Simulation summary

When CaZrTeO6 (space group P312) is calculated with r2SCAN+U, scaled to measurement, the r²SCAN+U emission energy E_em of Mn²⁺ is 2.45 eV. We ran DFT-r2SCAN on the (10-11) surface of Y2Cu15 (space group R-3m) and found that its specific surface energy is 1.53 J/m². We ran r2SCAN+rVV10 on ZrPbTl2S4 (space group C2/c) and found that its formation enthalpy is -1.07 eV atom⁻¹. When B2 MnNi (space group Pm-3m) is calculated with r2SCAN, from the Fermi surface, the mean free-carrier plasma frequency ω_pl is 6.35 eV. We ran r2SCAN+U on the (100) surface of CaFe5O9 (space group P21/c) (on: anion) and found that its adsorption energy of atomic hydrogen on a surface anion is -2.05 eV. When Cs3K3Ba4Ta2O12 (space group C2/m) (wavelength: 589) is calculated with DFT-HSE06, the refractive index n at 589 nm from the HSE06 band structure is 1.90 and the Δn at 589 nm (HSE06 bands) is 0.038. When SrNa2GeS4 (space group I-42m) is calculated with DFT-r2SCAN, the formation enthalpy is -1.34 eV atom⁻¹. When ordered Cs0.75Na2.25BO3 (space group Cm) is calculated with DFT-r2SCAN, the ρ is 3.57 g/cm3, the energy relative to competing phases is 13 meV/atom and the cohesive energy (E_coh) is 4.64 eV atom⁻¹.